compound  space group  case  method  remark  result
SiO2/4H-SiC(11-20) interface with one nearby Si atom replaced by C  -  site coordinated to 4 C in the 4H-SiC layer, at a distance of 2.3 Å from interface 1  TASK  one site in one model; one charge is only metastable; the same calculation in HSE06 missed its lab check  Fermi level above the 4H-SiC VBM at which charge states +1 and 0 have equal formation energy -0.59 eV
alpha-phase Al2O3 with a clean exposed (1-102) plane  -  ordered monolayer of the sulfonic acid C4H10O3S (R-SO3H → RSO3* + H*, R = butyl, H* on a surface anion)  BEEF-vdW on rev-vdW-DF2 geometries  this kind of calculation missed its lab check  more stable of the coverages 2.74 and 4.11 by energy per molecule 4.11 molecules/nm²
amorphous gallium-zinc oxide (5:1 Ga:Zn)  -  Ga atom (bonded to 4 O; 3.82 Å from the defect) at interstitial H (charge -1; as H on metal; nearest metals Ga at 1.6 Å, Ga at 2.7 Å, Ga at 3.2 Å, Ga at 3.2 Å and Zn at 3.4 Å)  r2SCAN  not checked against measurements; a learned potential made the glass; usually not the lowest form at this charge; includes a lasting rearrangement of the glass; without the cell's charged background, about 0.2 eV higher per unit of positive charge; with the core hole its sign may differ  initial-state Ga 1s binding energy relative to the average for gallium in the defect-free film -0.05 eV; initial-state contribution to the Ga 1s binding energy shift, referenced to the same atom with no defect present -0.10 eV
reaction H2* → 2 H* on Si-terminated PtSi(011) (axes b < a < c) precovered with 15.8 Si per nm²  -  lateral cell area: 1.58 nm²  harmonic transition-state theory on optB88-vdW//rev-vdW-DF2  the same calculation in rev-vdW-DF2 missed its lab check on clean surfaces' barriers; the surface itself rearranges; the layer rearranges into a lower form than its reference; an adsorbed state may be short-lived; the search may have missed a lower arrangement of the layer  log10 of the reverse rate constant in s⁻¹ at 300 °C, per site at unit coverages -5.1
GaN (gallium nitride)  -  V_N-Li_Ga, charge 0, spin 1/2, about Cs symmetry, nucleus: Ga with 3 N at 1.90 to 1.91 Å, with the most spin, mean of 2 alike  PBEsol on HSE06 geometries  this charge is never the stable one  nuclear quadrupole coupling constant (NQCC) of gallium-69 71.1 MHz; site spin magnetisation (Voronoi-cell integration) 0.182 electrons
O adatom on Mo(321) precovered with 5.4 I atoms per nm²  -  lateral cell area: 1.11 nm²  rev-vdW-DF2  -  q_ads (Bader) -1.07 e; Δφ on adsorption 0.05 eV; highest harmonic wavenumber of the adsorbate 522 cm-1
sinoite (Si2N2O)  -  Cr_Si, charge -1, spin 3/2, about C1 symmetry, nucleus: O with 1 Si at 1.59 Å and 1 Cr at 1.84 Å, 1.84 Å from the atom with the most spin  HSE06  -  smallest-magnitude principal value of the ¹⁷O hyperfine tensor 0.99 MHz; principal component of A(¹⁷O) with the second-largest magnitude 3.50 MHz; principal component of A(¹⁷O) with the largest absolute value -6.11 MHz; core-polarization contribution to the ¹⁷O isotropic hyperfine coupling constant 1.72 MHz
Ge-Ge bond cleavage by F⁻ in the germanium cluster model Ge(OH)2F-GeH3 in water  -  3 extra explicit H2O, [etchant] = 1 M, associative alternative to the lowest pathway found  r²SCAN-D4/SMD//B3LYP-D4  this method missed its lab check; ωB97M-V's barriers for Ge and SiGe are far above those from measured etch rates  largest free energy barrier at 25 °C measured from the reactants or any preceding minimum 129.3 kJ/mol
clean Ir(111)  -  C atom (in C5H7O2; bonded to 3 H and C; one of 2 alike) of the adsorbed product of the step Cu(acac)2 → Cu(acac)* + acac*, θ = 0.98 nm⁻²  PBEsol ΔSCF on r²SCAN+rVV10 geometries  its lab check passed, but had no case like this; the product may have lower forms  BE(C 1s) relative to the Fermi edge with single-line experimental calibration 284.73 eV
wurtzite ZnO(10-10) fluorinated to 11.9 F/nm²  -  surface Zn atom (bonded to O and 2 F, and to Cl of the adsorbate; 0.2 Å below the adsorbate-free surface's top heavy atom) beside intact adsorbed SiMe3Cl, θ = 0.75 nm⁻²  HSE06 ΔSCF on r²SCAN+rVV10 geometries  its lab check passed, but had no case like this; the surface is metastable, as it has a lower form; at best metastable, as a reacted form is lower; a bond of the surface opens  Zn 2p3/2 chemical shift referenced to the substrate's own Zn 2p3/2 line 0.81 eV
Ge adatom on single-layer 1T-PtS2  -  -  rev-vdW-DF2  not checked against measurements  adsorption energy relative to the free atom (negative = bound) -1.998 eV
gaseous XeF2  -  name: xenon difluoride  binary-encounter-Bethe (BEB) theory on G0W0 levels//ωB97X-D3(BJ)  not checked against measurements  E(σ_max) for electron-impact ionization 94 eV
second transition structure along the aqueous pathway for H3O⁺-assisted Al–O scission by HF in Al2O3 modeled as an AlCl2(H2O)-OAl(OH)2(H2O) cluster  -  3 further explicit waters, etchant at 1 mol/L, its parts already together, a path on which the metal first binds the new group; at this point: Al-O breaks  ωB97M-V/SMD//B3LYP-D4  -  Wiberg bond index (WBI) for the Al-O bond to the departing group 0.08; q_IAO(central Al) 1.26 e; IAO charge on the leaving O -0.91 e
MgO  Fm-3m  Co on Mg's site, net spin 2 μB at charge +1 and 3 μB at charge 0, in a metastable form at charge +1  DD-r²SCAN  a lower electronic state was found  (+/0) level relative to the valence band maximum 1.97 eV; (+/0) level's depth below the conduction band minimum 6.66 eV
cluster of 6 palladium atoms on the tungsten (110) surface with half a monolayer of oxygen ordered (2×1) in threefold hollow sites  -  most stable configuration found, no reaction with the surface  r²SCAN+rVV10  this method missed its lab check; a larger cell may hold a lower, longer shape; this method wrongly makes the bulk metal magnetic; the flat form isn't level  energy per metal atom referenced to the bulk phase of the metal 0.43 eV
zinc-blende Si0.5Ge0.5  -  Fe_Si, an ordered alloy, charge -2, spin 2, about Td symmetry, nucleus: Ge with 4 Si at 2.40 Å, 9.09 Å from the atom with the most spin, mean of 12 alike  PBEsol on HSE06 geometries  a mean over unlike nuclei or directions; the isotropic part lacks core polarization  isotropic component of the germanium-73 hyperfine tensor 0.06 MHz; anisotropic ⁷³Ge hyperfine coupling constant b (A∥ = a + 2b) -0.02 MHz
reaction CH3OH* → CH3* + OH* on Ru(0001) precovered with 2.5 acac per nm²  -  1.59 nm² cell, acac: acetylacetonate  rev-vdW-DF2  the barrier may be too high, as the path starts above the reactants' lowest state; the barrier may be too low, as DFT didn't follow the whole path  C–O distance in the transition state, breaking bond 2.20 Å; magnitude of the TS imaginary frequency with the slab atoms held fixed 352 cm-1; q_Bader(ads) at the TS -0.36 e; ZPE difference between transition state and initial state -0.18 eV
HfF4(-111)  -  reaction Hf(C2H5)3* + F* → Hf vacancy + HfF(C2H5)3(g) at a top Hf atom (originally bonded to 6 F), 1.78 nm² cell  HSE06-D3(BJ)//r²SCAN+rVV10  not checked against measurements  etch product desorption energy 2.34 eV
bare CoSi2(111), ending in a Si-Co-Si trilayer  -  ordered monolayer of the carboxylic acid C19H38O2 (R-COOH → RCOO* + ½ H2, R = octadecyl)  r²SCAN+rVV10 on rev-vdW-DF2 geometries  this kind of calculation missed its lab check  packing density with the lowest energy per molecule among 3.28, 4.1 and 5.47 4.10 molecules/nm²
4H-SiC  -  complex of a vanadium dopant on a Si site and Si on the C site, 4H polytype, charge -1, spin 1, on the quasi-cubic site of C and the quasi-cubic site of Si, about C3v symmetry, nucleus: Si with 3 C at 1.88 to 1.89 Å and 1 Si at 2.17 Å, 3.78 Å from the atom with the most spin, mean of 3 alike  r²SCAN on HSE06 geometries  the isotropic part lacks core polarization  ²⁹Si Fermi contact term -14.1 MHz; ²⁹Si anisotropic HFCC A_aniso (A∥ = A_iso + 2A_aniso) -0.93 MHz
Ni(PF3)3 + CH3CH2I → Ni(C2H5)I(PF3)3 (gas phase, oxidative addition)  -  -  ωB97M-V//ωB97X-D3(BJ)  this method missed its lab check on transition metals' reaction enthalpies; the path may end in a higher isomer of the product  298 K reaction enthalpy -48.4 kJ/mol; ΔG_rxn (100 °C, 1 bar) 25.7 kJ/mol; ΔG_rxn (200 °C, 1 bar) 45.8 kJ/mol; ΔG_rxn (300 °C, 1 bar) 65.6 kJ/mol; ΔG_rxn (400 °C, 1 bar) 85.3 kJ/mol
ferroelectric orthorhombic HfO2  -  V_O-C_O, charge +3, spin 1/2, on the O site with 3 Hf at a mean 2.10 Å and the O site with 4 Hf at a mean 2.18 Å, about C1 symmetry, nucleus: Hf with 5 O at 2.05 to 2.13 Å and 1 C at 2.20 Å, 2.2 Å from the atom with the most spin  HSE06  the electron may be partly the host's own  site spin magnetisation (Voronoi-cell integration) 0.058 electrons; s contribution to the site's PAW-sphere spin magnetisation 0.002 electrons; PAW-sphere p spin population of the atom 0.003 electrons; N_d↑ − N_d↓ in the atom's PAW sphere 0.052 electrons
bare β-Mo2N(001)  -  ordered monolayer of the amine C8H19N (R-NH2 → RNH2*, R = octyl), 3.69 molecules per nm², 2 per cell  r²SCAN+rVV10 on rev-vdW-DF2 geometries  not checked against measurements; r2SCAN+rVV10's magnetism here may be an artefact  WF of the uncoated surface 3.80 eV
amorphous form of InGaZnO4  -  O atom (neighbours Ga at 1.79 Å (which has 4 O), Ga at 1.85 Å (3 O), Zn at 1.95 Å (4 O); 3.06 Å from the defect) at an O vacancy holding one H (charge 0; as H on metal; the missing O was bonded to 1 Ga and 2 Zn; nearest metals Zn at 1.8 Å, Ga at 1.9 Å, Zn at 2.0 Å, Zn at 2.7 Å and Zn at 3.3 Å)  HSE06 on r²SCAN geometries  a learned potential made the glass; it may ionize in a larger cell; this form is never the stable one in HSE06  atomic s spin population ρ_s in the PAW sphere 0.009 electrons; atomic p spin population (PAW sphere) 0.036 electrons
beta-Ga2O3  -  H_i-Li_Ga, charge +1, spin 1, on the Ga site with 4 O at a mean 1.84 Å, about Cs symmetry, nucleus: Ga with 4 O at 1.82 to 1.89 Å, 1.89 Å from the atom with the most spin, mean of 2 alike  r²SCAN on HSE06 geometries  the isotropic part lacks core polarization; in a test radical the isotropic part was over 25% off the all-electron value  isotropic hyperfine parameter a(⁶⁹Ga) -39.1 MHz; axial hyperfine coupling constant b of ⁶⁹Ga (with A∥ = a + 2b) 0.68 MHz
baddeleyite (ZrO2)  -  H_i-Y_Zr, charge -1, spin 1/2, about C1 symmetry, nucleus: Zr with 7 O at 2.08 to 2.26 Å, 3.24 Å from the atom with the most spin  PBEsol on HSE06 geometries  this charge is never the stable one  site spin magnetisation (Voronoi-cell integration) 0.141 electrons
gas-phase formation of AlH(NH2)2 and CH4 from AlH(CH3)(NH2) and NH3 by protonolysis  -  -  transition-state theory with Eckart tunneling on CCSD(T)//ωB97X-D3(BJ)  the same calculation in ωB97M-V missed its lab check on rates  log10 k_HPL at 100 °C (k in cm³/molecule/s) -19.0; log10 k_HPL at 200 °C (k in cm³/molecule/s) -17.8; log10 k_HPL at 300 °C (k in cm³/molecule/s) -17.0; log10 k_HPL at 400 °C (k in cm³/molecule/s) -16.3
H-terminated Si(100)-(2×1) (one H per dimer atom)  -  band of the symmetric Si-O stretch of O bonded to C and Si (mixed with the skeletal bend at CH bonded to two C; the lower in wavenumber of 2 such; one mode per cell) at the reacting site after the step Si-H* + SiPh(OMe)3 → Si-SiPh(OMe)2* + MeOH, A_cell = 1.2 nm²  PBEsol  the product may have lower forms  average interatomic distance in the bonds that stretch 1.654 Å
threefold-coordinated (sp²) amorphous BN  -  reaction B-N + HBr → B-Br + H-N of one molecule with one B-N bond, one bond chosen for a low-lying TS, d(B–N) = 1.44 Å, ∠B–N–B = 106° and 112° from this bond, 3 N on the attacked B, 3 B on the leaving N  rev-vdW-DF2 on r²SCAN+rVV10 geometries  the same calculation in r2SCAN+rVV10 missed its lab check on reaction energies; the glass is a bond-switching model; the molecule falls apart with no barrier; the attacked bond doesn't fully break  product-state energy with the free molecule plus empty glass as the zero of energy (negative = more stable) -1.19 eV
Si3N4 on the polar faces of Al0.25Ga0.75N  -  N atom (bonded to 2 Al at 1.90 to 1.96 Å and 2 Ga at 1.92 to 1.95 Å; 2.3 Å from the defect's centre; 5.9 Å into the Al0.25Ga0.75N from the interface at the N face (000-1) of Al0.25Ga0.75N) at interstitial H (charge -1; 4.6 Å into the Al0.25Ga0.75N from the interface at the N face (000-1) of Al0.25Ga0.75N) in a stack  HSE06 ΔSCF  atoms' shifts narrowly missed their lab check; one small model of the interface  E_B(N 1s, with defect) − E_B(N 1s, same atom without defect) -0.57 eV
SiH3(NMe2) adsorbed on AlN(10-10), with one F on each top Al and one H on each top N  -  molecular adsorbate, areal density 1.08 nm⁻²  HSE06-D3//r²SCAN+rVV10  not checked against measurements  adsorption energy E_ads (negative = exothermic) -0.59 eV
third transition state in the aqueous cleavage of the Si-Ge bond of Si(OH)2F-GeH3 (a cluster model of SiGe) by water  -  3 further explicit waters, in pure water, associative path; at this point: H transfer  ωB97M-V/SMD//B3LYP-D4  -  q_IAO(central Si) 2.01 e; IAO charge on the leaving Ge -0.20 e